Simulation summary

Compound  System  Method  Remark  Result
amorphous SiO2 with 4.1 OH/nm²  reaction O-[C3H9Si]* + MoO2Cl2 → O-MoO2Cl* + [C3H9Si]Cl at a full inhibitor layer of (dimethylamino)trimethylsilane (bound by SiMe3(NMe2) + H* → SiC3H9* + C2H7N; 2.8 per nm²), less one molecule per cell,, slab cell with a surface area of 1.45 nm²  r2SCAN+rVV10  not checked against measurements; one patch of a glass that a learned potential made; the slab has a lower form  saddle-point energy relative to the isolated reactants 0.92 eV; activation energy E_a referenced to the adsorbed state 1.43 eV; E(adsorbed products) − E(separated reactants) -0.42 eV; reaction energy including product desorption, relative to the separated reactants 0.21 eV
amorphous Al2O3 with 7.2 OH/nm²  reaction O-[C3H9Si]* + MoO2Cl2 → O-MoOCl2(O[C3H9Si])* at a full inhibitor layer of (dimethylamino)trimethylsilane (bound by SiMe3(NMe2) + H* → SiC3H9* + C2H7N; 2.7 per nm²), slab cell with a surface area of 1.11 nm²  optB88-vdW//r2SCAN+rVV10  not checked against measurements; one patch of a glass that a learned potential made; the slab has a lower form  saddle-point energy relative to the isolated reactants 0.45 eV; activation energy E_a referenced to the adsorbed state 1.23 eV; E(adsorbed products) − E(separated reactants) -1.27 eV
bare W(110)  reaction HfCp(NMe2)3 → Hf(C5H5)(NMe2)2* + NMe2* (HfCp(NMe2)3 = (cyclopentadienyl)tris(dimethylamido)hafnium) at a full inhibitor layer of HCOOH (bound by HCOOH → CHO2* + ½ H2; 7.4 per nm²), less one molecule per cell,, 1.48 nm² cell  rev-vdW-DF2//r2SCAN+rVV10  not checked against measurements; from a constrained structure, not a true saddle; the inhibitors move aside, over an unknown barrier  saddle-point energy relative to the isolated reactants 2.96 eV; activation energy E_a referenced to the adsorbed state 3.82 eV; E_TS(inhibited) − E_TS(uninhibited), each at its best site 5.34 eV
native copper oxide modeled as Cu2O(100) with 5.6 bridging OH nm⁻²  reaction [C2H3O2]* + Ru(EtCp)2 → EtCp* + [C2H3O2]Ru(EtCp)* (Ru(EtCp)2 = bis(ethylcyclopentadienyl)ruthenium) at a full inhibitor layer of acetic acid (bound by AcOH + OH* → C2H3O2* + H2O; 5.6 per nm²), less one molecule per cell,, slab cell with a surface area of 1.43 nm²  optB88-vdW//r2SCAN+rVV10  not checked against measurements; from a constrained structure, not a true saddle; the constraint may raise the top  saddle-point energy relative to the isolated reactants 2.61 eV; activation energy E_a referenced to the adsorbed state 3.55 eV
bare Ru(0001) surface  reaction [C5H14NSi]* + Hf(OtBu)4 → OtBu* + [C5H14NSi]Hf(OtBu)3* (Hf(OtBu)4 = tetrakis(tert-butoxo)hafnium) at a full inhibitor layer of (dimethylamino)trimethylsilane (bound by SiMe3(NMe2) → SiC5H14N* + ½ H2; 1.9 per nm²), slab cell with a surface area of 1.57 nm²  optB88-vdW//r2SCAN+rVV10  not checked against measurements; a structure isn't fully relaxed; from a constrained structure, not a true saddle  saddle-point energy relative to the isolated reactants 1.71 eV; activation energy E_a referenced to the adsorbed state 2.51 eV
amorphous Si3N4 with 4.3 NH2 and 4.3 NH per nm²  reaction [C4H10O3Si]H* + HfCp(NMe2)3 → [C4H10O3Si]Hf(C5H5)(NMe2)2* + HNMe2 (HfCp(NMe2)3 = (cyclopentadienyl)tris(dimethylamido)hafnium) at a full inhibitor layer of butyltrihydroxysilane (bound by Si(nBu)(OH)3 + NH2* → SiC4H11O3* + NH3; 3.4 per nm²), less one molecule per cell,, 1.16 nm² cell  ωB97M-V//r2SCAN+rVV10  not checked against measurements; its edge-sharing tetrahedra may be unusually reactive; one patch of a glass that a learned potential made; the reference layer relaxed to a lower form; the slab has a lower form  saddle-point energy relative to the isolated reactants -1.16 eV; activation energy E_a referenced to the adsorbed state 0.07 eV; E(adsorbed products) − E(separated reactants) -2.14 eV; reaction energy including product desorption, relative to the separated reactants -1.61 eV
amorphous Ta2O5 with 4.7 OH/nm²  reaction HfCp(OMe)3 → Hf(C5H5)(OMe)2* + OMe* (HfCp(OMe)3 = (cyclopentadienyl)trimethoxohafnium), slab cell with a surface area of 1.27 nm²  ωB97M-V//r2SCAN+rVV10  r2SCAN+rVV10 missed its lab check on barriers; crowded by its periodic images; one patch of a glass that a learned potential made; the saddle may be that of another motion; the slab has a lower form  saddle-point energy relative to the isolated reactants -1.74 eV
porous organosilica glass (SiCOH) with Me/Si = 2/3 (simulation cell: Si27C18O45H54)  reaction Si-O + NH3 → Si-NH2 + H-O of one molecule with one Si-O bond, on average for 3 bonds taken as representative  r2SCAN on r2SCAN+rVV10 geometries  barely checked against measurements; the glass is a bond-switching model; probably about 0.2 eV too low, to judge by coupled cluster on molecules  barrier height ΔE‡ relative to the infinitely separated molecule and glass 1.76 eV; E_a (from the molecule's lowest state next to the bond) 1.77 eV